First-principles data

compound, space group, method, remark, energy of mixing from Mg3CdO4 and Ca3CdO4 in the Cmmm structure [meV/atom]
orthorhombic CdMg2CaO4, "Cmmm, orthorhombic", PBEsol+D3, doubtful: it includes the strain energy of another functional's geometry, 92.80